Calculated properties

Within binary-encounter-Bethe (BEB) theory on Hartree-Fock orbitals with an ωB97M-V threshold, gaseous IrOCl2 (name: dichlorooxoiridium) (remark: not checked against measurements; its ionization threshold is unsure; Hartree-Fock's electronic state may differ from DFT's) is found to have a total ionization cross section at an incident electron energy of 100 eV of 11.2 Å², a total ionization cross section at an incident electron energy of 200 eV of 9.22 Å², a total ionization cross section at an incident electron energy of 500 eV of 5.56 Å² and a total ionization cross section at an incident electron energy of 1000 eV of 3.41 Å².

Within binary-encounter-Bethe (BEB) theory on Hartree-Fock orbitals with an ωB97M-V threshold, gaseous Zn(OAc)2 (name: bis(acetato)zinc) (remark: not checked against measurements) is found to have a total ionization cross section at an incident electron energy of 100 eV of 16.4 Å², a total ionization cross section at an incident electron energy of 200 eV of 14.2 Å², a total ionization cross section at an incident electron energy of 500 eV of 9.07 Å² and a total ionization cross section at an incident electron energy of 1000 eV of 5.73 Å².

Within binary-encounter-Bethe (BEB) theory on Hartree-Fock orbitals with an ωB97M-V threshold, gaseous AlFI2 (name: fluorodiiodoaluminium) (remark: not checked against measurements) is found to have a total ionization cross section at an incident electron energy of 100 eV of 12.0 Å², a total ionization cross section at an incident electron energy of 200 eV of 9.02 Å², a total ionization cross section at an incident electron energy of 500 eV of 5.10 Å² and a total ionization cross section at an incident electron energy of 1000 eV of 3.05 Å².

Within binary-encounter-Bethe (BEB) theory on Hartree-Fock orbitals with an ωB97M-V threshold, gaseous SbFBr2 (name: dibromofluoroantimony) (remark: not checked against measurements) is found to have a total ionization cross section at an incident electron energy of 100 eV of 11.5 Å², a total ionization cross section at an incident electron energy of 200 eV of 8.88 Å², a total ionization cross section at an incident electron energy of 500 eV of 5.12 Å² and a total ionization cross section at an incident electron energy of 1000 eV of 3.08 Å².

Within binary-encounter-Bethe (BEB) theory on Hartree-Fock orbitals with an ωB97M-V threshold, gaseous RuO2Br (name: bromodioxoruthenium) (remark: not checked against measurements; Hartree-Fock's electronic state may differ from DFT's) is found to have a total ionization cross section at an incident electron energy of 100 eV of 9.93 Å², a total ionization cross section at an incident electron energy of 200 eV of 8.26 Å², a total ionization cross section at an incident electron energy of 500 eV of 5.06 Å² and a total ionization cross section at an incident electron energy of 1000 eV of 3.12 Å².

Within binary-encounter-Bethe (BEB) theory on Hartree-Fock orbitals with an ωB97M-V threshold, gaseous EtPO3H2 (name: ethylphosphonic acid) (remark: not checked against measurements) is found to have a total ionization cross section at an incident electron energy of 100 eV of 12.2 Å², a total ionization cross section at an incident electron energy of 200 eV of 10.2 Å², a total ionization cross section at an incident electron energy of 500 eV of 6.25 Å² and a total ionization cross section at an incident electron energy of 1000 eV of 3.85 Å².

gaseous GaCl3(OH2) (name: aquatrichlorogallium) was studied in binary-encounter-Bethe (BEB) theory on Hartree-Fock orbitals with an ωB97M-V threshold (remark: not checked against measurements), where its total ionization cross section at an incident electron energy of 100 eV equals 13.4 Å², its total ionization cross section at an incident electron energy of 200 eV equals 10.8 Å², its total ionization cross section at an incident electron energy of 500 eV equals 6.49 Å² and its total ionization cross section at an incident electron energy of 1000 eV equals 4.01 Å².

gaseous ZrOBr2 (name: dibromooxozirconium) was studied in binary-encounter-Bethe (BEB) theory on Hartree-Fock orbitals with an ωB97M-V threshold (remark: not checked against measurements; Hartree-Fock's electronic state may differ from DFT's), where its total ionization cross section at an incident electron energy of 100 eV equals 12.2 Å², its total ionization cross section at an incident electron energy of 200 eV equals 9.54 Å², its total ionization cross section at an incident electron energy of 500 eV equals 5.55 Å² and its total ionization cross section at an incident electron energy of 1000 eV equals 3.35 Å².

Within binary-encounter-Bethe (BEB) theory on Hartree-Fock orbitals with an ωB97M-V threshold, gaseous ReF6 (name: rhenium hexafluoride) (remark: not checked against measurements; Hartree-Fock's electronic state may differ from DFT's) is found to have a total ionization cross section at an incident electron energy of 100 eV of 8.46 Å², a total ionization cross section at an incident electron energy of 200 eV of 8.22 Å², a total ionization cross section at an incident electron energy of 500 eV of 5.66 Å² and a total ionization cross section at an incident electron energy of 1000 eV of 3.66 Å².

gaseous SnMe3F (name: fluorotrimethyltin) was studied in binary-encounter-Bethe (BEB) theory on Hartree-Fock orbitals with an ωB97M-V threshold (remark: not checked against measurements), where its total ionization cross section at an incident electron energy of 100 eV equals 12.8 Å², its total ionization cross section at an incident electron energy of 200 eV equals 10.3 Å², its total ionization cross section at an incident electron energy of 500 eV equals 6.06 Å² and its total ionization cross section at an incident electron energy of 1000 eV equals 3.68 Å².

Within binary-encounter-Bethe (BEB) theory on Hartree-Fock orbitals with an ωB97M-V threshold, gaseous Sn(nBu)Cl3 (name: butyltrichlorotin) (remark: not checked against measurements) is found to have a total ionization cross section at an incident electron energy of 100 eV of 21.5 Å², a total ionization cross section at an incident electron energy of 200 eV of 16.8 Å², a total ionization cross section at an incident electron energy of 500 eV of 9.68 Å² and a total ionization cross section at an incident electron energy of 1000 eV of 5.82 Å².

gaseous HfF3(NH2) (name: amidotrifluorohafnium) was studied in binary-encounter-Bethe (BEB) theory on Hartree-Fock orbitals with an ωB97M-V threshold (remark: not checked against measurements; Hartree-Fock's electronic state may differ from DFT's), where its total ionization cross section at an incident electron energy of 100 eV equals 8.39 Å², its total ionization cross section at an incident electron energy of 200 eV equals 7.55 Å², its total ionization cross section at an incident electron energy of 500 eV equals 4.91 Å² and its total ionization cross section at an incident electron energy of 1000 eV equals 3.11 Å².

Within binary-encounter-Bethe (BEB) theory on Hartree-Fock orbitals with an ωB97M-V threshold, gaseous XeF (name: xenon monofluoride) (remark: not checked against measurements; its ionization threshold is unsure) is found to have a total ionization cross section at an incident electron energy of 100 eV of 5.51 Å², a total ionization cross section at an incident electron energy of 200 eV of 4.36 Å², a total ionization cross section at an incident electron energy of 500 eV of 2.58 Å² and a total ionization cross section at an incident electron energy of 1000 eV of 1.57 Å².

Within binary-encounter-Bethe (BEB) theory on Hartree-Fock orbitals with an ωB97M-V threshold, gaseous As(OH)3 (name: trihydroxyarsine) (remark: not checked against measurements) is found to have a total ionization cross section at an incident electron energy of 100 eV of 8.10 Å², a total ionization cross section at an incident electron energy of 200 eV of 6.86 Å², a total ionization cross section at an incident electron energy of 500 eV of 4.24 Å² and a total ionization cross section at an incident electron energy of 1000 eV of 2.62 Å².

Within binary-encounter-Bethe (BEB) theory on Hartree-Fock orbitals with an ωB97M-V threshold, gaseous Si(CF3)3 (name: tris(trifluoromethyl)silicon) (remark: not checked against measurements) is found to have a total ionization cross section at an incident electron energy of 100 eV of 14.1 Å², a total ionization cross section at an incident electron energy of 200 eV of 13.3 Å², a total ionization cross section at an incident electron energy of 500 eV of 8.94 Å² and a total ionization cross section at an incident electron energy of 1000 eV of 5.75 Å².

Within binary-encounter-Bethe (BEB) theory on Hartree-Fock orbitals with an ωB97M-V threshold, gaseous PbOCl2 (name: dichlorooxolead) (remark: not checked against measurements; too low, as an outer core shell is left out) is found to have a total ionization cross section at an incident electron energy of 100 eV of 10.4 Å², a total ionization cross section at an incident electron energy of 200 eV of 8.20 Å², a total ionization cross section at an incident electron energy of 500 eV of 4.77 Å² and a total ionization cross section at an incident electron energy of 1000 eV of 2.88 Å².

gaseous InH3(C2H4) (name: (ethylene)trihydridoindium) was studied in binary-encounter-Bethe (BEB) theory on Hartree-Fock orbitals with an ωB97M-V threshold (remark: not checked against measurements), where its total ionization cross section at an incident electron energy of 100 eV equals 10.2 Å², its total ionization cross section at an incident electron energy of 200 eV equals 8.11 Å², its total ionization cross section at an incident electron energy of 500 eV equals 4.85 Å² and its total ionization cross section at an incident electron energy of 1000 eV equals 2.98 Å².

gaseous SiH2Br2 (name: dibromosilane) was studied in binary-encounter-Bethe (BEB) theory on Hartree-Fock orbitals with an ωB97M-V threshold (remark: not checked against measurements), where its total ionization cross section at an incident electron energy of 100 eV equals 10.6 Å², its total ionization cross section at an incident electron energy of 200 eV equals 7.90 Å², its total ionization cross section at an incident electron energy of 500 eV equals 4.40 Å² and its total ionization cross section at an incident electron energy of 1000 eV equals 2.61 Å².

gaseous SiCl3I (name: trichloroiodosilane) was studied in binary-encounter-Bethe (BEB) theory on Hartree-Fock orbitals with an ωB97M-V threshold (remark: not checked against measurements), where its total ionization cross section at an incident electron energy of 100 eV equals 15.4 Å², its total ionization cross section at an incident electron energy of 200 eV equals 11.7 Å², its total ionization cross section at an incident electron energy of 500 eV equals 6.58 Å² and its total ionization cross section at an incident electron energy of 1000 eV equals 3.92 Å².

gaseous AlHMe2 (name: hydridodimethylaluminium (DMAH)) was studied in binary-encounter-Bethe (BEB) theory on Hartree-Fock orbitals with an ωB97M-V threshold (remark: not checked against measurements), where its total ionization cross section at an incident electron energy of 100 eV equals 9.14 Å², its total ionization cross section at an incident electron energy of 200 eV equals 6.95 Å², its total ionization cross section at an incident electron energy of 500 eV equals 3.94 Å² and its total ionization cross section at an incident electron energy of 1000 eV equals 2.36 Å².

Within binary-encounter-Bethe (BEB) theory on Hartree-Fock orbitals with an ωB97M-V threshold, gaseous AsOBr2 (name: dibromooxoarsenic) (remark: not checked against measurements; its ionization threshold is unsure) is found to have a total ionization cross section at an incident electron energy of 100 eV of 11.1 Å², a total ionization cross section at an incident electron energy of 200 eV of 8.58 Å², a total ionization cross section at an incident electron energy of 500 eV of 4.93 Å² and a total ionization cross section at an incident electron energy of 1000 eV of 2.96 Å².

gaseous MoHF4 (name: tetrafluorohydridomolybdenum) was studied in binary-encounter-Bethe (BEB) theory on Hartree-Fock orbitals with an ωB97M-V threshold (remark: not checked against measurements; Hartree-Fock's electronic state may differ from DFT's), where its total ionization cross section at an incident electron energy of 100 eV equals 7.51 Å², its total ionization cross section at an incident electron energy of 200 eV equals 7.04 Å², its total ionization cross section at an incident electron energy of 500 eV equals 4.72 Å² and its total ionization cross section at an incident electron energy of 1000 eV equals 3.03 Å².

Within binary-encounter-Bethe (BEB) theory on Hartree-Fock orbitals with an ωB97M-V threshold, gaseous IrF3(NH2) (name: amidotrifluoroiridium) (remark: not checked against measurements; its ionization threshold is unsure; Hartree-Fock's electronic state may differ from DFT's) is found to have a total ionization cross section at an incident electron energy of 100 eV of 9.36 Å², a total ionization cross section at an incident electron energy of 200 eV of 8.46 Å², a total ionization cross section at an incident electron energy of 500 eV of 5.53 Å² and a total ionization cross section at an incident electron energy of 1000 eV of 3.50 Å².

Within binary-encounter-Bethe (BEB) theory on Hartree-Fock orbitals with an ωB97M-V threshold, gaseous FeO(OH)2 (name: dihydroxooxoiron) (remark: not checked against measurements; its ionization threshold is unsure; Hartree-Fock's electronic state may differ from DFT's) is found to have a total ionization cross section at an incident electron energy of 100 eV of 7.44 Å², a total ionization cross section at an incident electron energy of 200 eV of 6.69 Å², a total ionization cross section at an incident electron energy of 500 eV of 4.39 Å² and a total ionization cross section at an incident electron energy of 1000 eV of 2.80 Å².